We ran DFT (r2SCAN) on trigonal Cs2ZrAs2O8 (#147) and found that its electron effective mass is 0.75 m_e.

When monoclinic WInO4F (#12) is calculated with DFT (r2SCAN), the electron effective mass is 2.80 m_e.

When monoclinic ordered Mg0.5Zn0.5Te (#8) is calculated with r2SCAN+rVV10, the electron effective mass is 0.20 m_e.

When triclinic Rb4SiO4 (#2) is calculated with DFT (r2SCAN), the electron effective mass is 0.46 m_e.

When monoclinic Sr2TeBrCl (#12) is calculated with r2SCAN+rVV10, the electron effective mass is 0.70 m_e.

When orthorhombic SnSr3S4 (#25) is calculated with r2SCAN+rVV10, the electron effective mass is 0.31 m_e.

When orthorhombic CrAlRbF6 (#74) is calculated with r2SCAN+U, the electron effective mass is 5.20 m_e.

When tetragonal CoK5O2S (#123) is calculated with r2SCAN+rVV10, the electron effective mass is 0.95 m_e.

When trigonal ScZnAgCl6 (#163) is calculated with DFT (r2SCAN), the electron effective mass is 4.90 m_e.

We ran r2SCAN+U on orthorhombic VZnO3 (#63) and found that its electron effective mass is 2.30 m_e.

We ran r2SCAN+rVV10 on orthorhombic Rb3BrF2 (#71) and found that its electron effective mass is 0.46 m_e.

We ran r2SCAN+rVV10 on SrCuAlTe3 (P21/m) and found that its electron effective mass is 0.49 m_e.